Calculated properties

## Hf₂Sb (space group No. 69)
PBEsol results
volume: 21.4 Å³/atom

## Sr₄Au₂N (space group No. 139)
SevenNet-0 (machine-learned potential) results
bulk modulus: 32 GPa

## LiLaPtSn (space group No. 216), Pd incorporated on the Pt sublattice, substitution level 1/8
rev-vdW-DF2 results
remark: doubtful: it includes the strain energy of another functional's geometry
substitution energy: 0.32 eV

## Ca₂MnBiO₆ (space group No. 12)
r2SCAN+rVV10 results
remark: not the ground state
net magnetic moment: 0.32 μB/atom

## Y₂HfIr₃ (space group No. 123), Pt incorporated on the Ir sublattice (12-fold site), substitution level 1/27
OFR2 results
remark: doubtful: it includes the strain energy of another functional's geometry
substitution energy: -0.60 eV

## La3IrPd2Sn3 (space group P-62m), (10-10) surface, 13.1 Å film
BEEF-vdW results
density of states within about 0.2 eV of the Fermi level: 0.522 states/eV per atom

## Zr₄AlAs (space group No. 124), (101) face, d_slab = 4.2 Å
r2SCAN results
mean distance to the nearest neighbour: 2.799 Å
distance between the film's outermost nuclei: 2.865 Å
shortest distance between two atoms: 2.735 Å

## Mo3VS6Se2 (space group Pm), neutral Se vacancy (next to 1 Mo and 2 V), 24-atom cell, from the pure elements
HSE06+D3(BJ) results
remark: doubtful: it includes the strain energy of another functional's geometry
formation energy: 2.45 eV